Hf₄AsN₄Te [P6₃/mmc]; r2SCAN meta-GGA; states at Fermi level: 0.14 per eV per atom
IrPd2Al2Pb [I4/mmm]; r2SCAN meta-GGA; states at Fermi level: 0.25 per eV per atom